Calculated properties

Formula & Space group & Case & Theory & Result \\
\hline
trigonal C4 Mo2 Si1 Zr1 & P3m1 & (101̄0) plane strained biaxially by +1% & DFT-PBEsol & density of states within about 0.2 eV of the Fermi level 0.336 states/eV per atom; energy relative to the unstrained cell 2.105 meV/atom; mean in-plane stress, positive in tension 2.802 GPa \\
hexagonal Ga5 Sr1 & P6/mmm & - & DFT-HSE06 & density of states within about 0.2 eV of the Fermi level 0.404 states/eV per atom \\